Calculated properties

[TM] AuPdTi2 [Fm-3m], on the lattice of Sc2PdAu: D(E) averaged from about 0.2 eV below to about 0.2 eV above EF = 1.401 states/eV per atom, average Fermi velocity = 2.534 10⁵ m/s, spin polarization around the Fermi energy = 40.16 %, maximum local spin moment = 0.783 μ_B
[HSE06] Rh6MoSi [P4/mmm]: D(E) averaged from about 0.2 eV below to about 0.2 eV above EF = 0.442 states/eV per atom